Calculated properties

We ran PET-MAD-S 1.6 (machine-learned potential) on SnPb2Si13 [P-42m] (-2.4% biaxial strain in the (001) plane) and found that its energy difference ΔE with respect to the unstrained lattice is 10.10 meV atom⁻¹ and its average in-plane stress (tensile positive) is -2.983 GPa.